Calculated properties

When the reaction O-H* + Sn(iPr)(NMe2)3 → O-Sn(iPr)(NMe2)2* + HNMe2 (first ligand exchange) on α-cristobalite SiO₂(101) with a single-silanol density of 4.9 nm⁻² (in-plane supercell area of 1.63 nm²) is calculated with r²SCAN+rVV10 (remark: not checked against measurements), the adsorption energy prior to reaction (negative values indicate binding) is -1.40 eV and the reaction energy ΔE at the best site sampled, with reactants and products at infinite separation is -1.65 eV.

We ran HSE06-D3(BJ)//r²SCAN+rVV10 with a ωB97M-V cluster correction on the etch step Cl2(g) → Cl (held as an anion, near the surface but with no covalent bond to it) + Cl (on the site's neighbour Si), with the surface's Si-Si parted, and Si-H formed (the first reaction of Cl2 near the Si-Si chain bond of (*Si)(*SiH)2SiH) on Si(110) with a monolayer of H (one on each outermost Si atom) (simulation cell of 1.25 nm²) (remark: not checked against measurements) and found that its pre-reaction adsorption energy (negative = favorable) is -0.12 eV.

When the reaction SiH3Cl(g) → SiH3* + Cl* (dissociative adsorption; SiH3 goes to the Ge rest atom and Cl to the Ge adatom) at an adatom and the nearest rest atom (bare Ge and bare Ge) on 2×2 adatom structure of clean Ge(111) (A = 1.66 nm² per surface cell) is calculated with rev-vdW-DF2//r²SCAN+rVV10 (remark: not checked against measurements), the adsorption energy prior to reaction, negative for binding is -0.32 eV and the energy of reaction, from isolated reactants to product is -0.76 eV.

We ran HSE06-D3(BJ)//r²SCAN+rVV10 with a CCSD(T) cluster correction on the reaction N-H* + SiH3Cl → N-SiH3* + HCl (first ligand exchange) on (0001) surface of β-Si₃N₄ covered with NH₂ (6.0 nm⁻²) and NH (6.0 nm⁻²) (in-plane supercell area of 1.50 nm²) (remark: not checked against measurements) and found that its adsorption energy prior to reaction (negative values indicate binding) is -0.54 eV, its reaction energy after byproduct desorption, relative to the separated reactants is 0.07 eV, its reaction energy from isolated reactants to adsorbed products (before desorption) is -0.07 eV and its energy cost of releasing the product molecule from the surface into the gas phase is 0.14 eV.

We ran HSE06-D3(BJ)//r²SCAN+rVV10 on the etch step (*Ge)(*Si)(*SiF)GeF + HF(g) → (*Si)(*SiF)GeF2 + *GeH (HF breaking the Ge-Ge back bond) on Si0.5Ge0.5(100)-(2×1), with one F on each dimer atom (at the Ge that starts bonded to F at 1.75, Si at 2.40, Si at 2.47 and Ge at 2.43 Å, whose 2.43 Å bond breaks, 1.22 nm² cell) (remark: not checked against measurements; one random arrangement of the alloy) and found that its pre-reaction adsorption energy (negative = favorable) is -0.46 eV and its ΔE_rxn from isolated reactants to product is 0.44 eV.

When the ligand transfer O* + NbCl5 → O-NbCl4* + Cl*, which hands Cl to a top Y atom (originally bonded to 5 O) on clean Y₂O₃(111) surface of the bixbyite phase (surface area of 1.94 nm² per cell) is calculated with RPBE//r²SCAN+rVV10 (remark: not checked against measurements), the pre-reaction adsorption energy, negative for a bound state is -2.29 eV.